First-principles data

compound  symmetry  case  functional  remark  result  experiment
(100)-oriented tetragonal SnSiO4 surface  P-42_1m, #113  11.3 Å thick film  r2SCAN meta-GGA  -  ionization energy 7.72 eV  -
rhombohedral GaBP2  R3m, #160  -  DFT (PBEsol)  -  electron effective mass 0.31 electron masses  -
Ti5NbN6  C2/m  (100) surface, 13.5 Å film  PET-OMAD-S (machine-learned potential)  -  surface energy 2.81 J/m²  -
cubic yttrium hexaboride (YB6)  Pm-3m, #221  (111) facet, 4.7 Å thick film  DFT-LDA  doubtful  work function 4.83 eV  YB6 (Pm-3m): work function = 2.22 eV (thermionic emission)
wurtzite cadmium oxide  -  -  DFT (PBEsol)  -  formation energy -1.02 eV per atom  CdO (monteponite, Fm-3m): formation enthalpy = -61.7 kcal/mol, or -1.34 eV/atom (298 K)
rhombohedral MgZnO2  R-3m, #166  -  DFT (PBE)  -  computed widest gap near the Fermi level 2.063 eV; computed gap between filled and empty levels 2.063 eV  Mg0.5Zn0.5O (alloy): band gap = 4.5 eV (film, metastable solid solution)
(110)-oriented zinc-blende SiSn surface  -  slab thickness 10.6 Å, H-passivated  HSE06@PBE  -  electron affinity 3.19 eV  -
ZrTaC2  R-3m  W substituting for Ta, 6.25% W  DFT (PBEsol)  doubtful  density of states within about 0.4 eV of the Fermi level 0.306 states/eV per atom  -
sodium sulfate (V)  -  (001) facet, 12.5 Å thick film  HSE06@PBE  -  ionization energy 8.37 eV  -
trigonal ZrNb3Si2C6  P3m1, #156  -  r2SCAN meta-GGA  -  density of states within about 0.4 eV of the Fermi level 0.257 states/eV per atom  -
trigonal Sc2InN3  P-3m1, #164  Zn(In) defect, +3% equibiaxial strain in (0001) ∥ cubic {111}, replacing 1 in every 4  DFT-LDA  -  substitution energy 1.15 eV  -
RbKBrI  P4/mmm  (110) surface, 3.5 Å film  HSE03  -  computed band gap 4.66 eV  -